{"formula": "elpasolite YLiCs2Br6", "xc": "DD-r2SCANH with spin-orbit coupling", "calculated E_g [eV]": 6.69, "measured": "band gap = 5.7 eV"}
{"formula": "cubic MoSBr", "sg": "No. 216", "case": "temperature: 300", "xc": "DFT-PBEsol", "lattice thermal conductivity along the most conductive direction at 300 K from the Boltzmann transport equation with PBEsol [W/mK]": 6.60, "lattice thermal conductivity along the least conductive direction at 300 K (BTE, PBEsol) [W/mK]": 6.60, "max/min anisotropy ratio of κ_lat at 300 K from Boltzmann transport calculations using the PBEsol functional": 1.00, "average lattice thermal conductivity of the isotopically pure crystal at 300 K (BTE, PBEsol) [W/mK]": 6.75, "phonon ⟨Γ/ω⟩ at 300 K (PBEsol, BTE) [%]": 0.5, "Λ_50 (PBEsol phonon BTE, 300 K) [nm]": 65.0}
{"formula": "christelite (Cu2Zn3(SO4)2(OH)6·4H2O)", "xc": "r2SCAN+rVV10", "maximum local magnetic moment [μ_B]": 0.71, "magnetization [T]": 0.00, "min(E_non-FM) − E_FM [meV per magnetic atom]": -1}
{"formula": "monoclinic KCaO7", "sg": "No. 5", "xc": "DFT-r2SCAN", "magnetization [T]": 0.09, "min(E_non-FM) − E_FM [meV per magnetic atom]": -5}
{"formula": "Tl3TaSe4", "sg": "I-43m", "xc": "DFT-r2SCAN", "volume [A^3/atom]": 31.7}
{"formula": "monoclinic Ga2CuLiSe4", "sg": "No. 7", "xc": "r2SCAN+rVV10", "total magnetic moment per atom [Bohr magnetons per atom]": 0.00}
{"formula": "rhombohedral LaBTe3", "sg": "No. 155", "xc": "rev-vdW-DF2", "enthalpy of formation [eV per atom]": -0.38}
{"formula": "orthorhombic Li3PO2F4", "sg": "No. 40", "xc": "DFT-HSE06", "enthalpy of formation [eV per atom]": -2.75}
{"formula": "MnV4N5", "sg": "C2", "xc": "DFT-r2SCAN", "maximum local magnetic moment [μ_B]": 2.48, "magnetization [T]": 0.24, "unsigned degree of spin polarisation at E_F [%]": 39, "min(E_non-FM) − E_FM [meV per magnetic atom]": 70.4}
{"formula": "cubic Ba2AgIO6", "sg": "No. 225", "xc": "DFT-PBE", "calculated minimum vertical gap between the valence and conduction bands [eV]": 0.05}
{"formula": "tetragonal BaAg2O2", "sg": "No. 141", "xc": "DFT-HSE06", "calculated minimum vertical gap between the valence and conduction bands [eV]": 3.09, "calculated density [g/cm3]": 6.79, "decomposition energy (negative if stable) [meV per atom]": 14}
{"formula": "tetragonal IrLaBH", "sg": "No. 129", "xc": "DFT-r2SCAN", "elastic shear modulus [GPa]": 72, "Young modulus [GPa]": 179}
{"formula": "monoclinic Ta2La2O7Br2", "sg": "No. 12", "xc": "DFT-HSE06", "enthalpy of formation [eV per atom]": -3.03}
{"formula": "orthorhombic Lu2EuO4", "sg": "No. 62", "xc": "DFT-r2SCAN", "enthalpy of formation [eV per atom]": -3.62}
{"formula": "rhombohedral NbNaO3", "sg": "No. 161", "xc": "DD-r2SCANH with spin-orbit coupling", "DD-r2SCANH minimum direct gap minus fundamental gap [eV]": 0.00}
{"formula": "ZrNbSi", "sg": "I4/mmm", "xc": "DFT-PBE", "calculated density [g/cm3]": 6.46, "cohesive energy per atom [eV per atom]": 6.67, "total density of states (TDOS) at E_F [per eV per atom]": 0.47}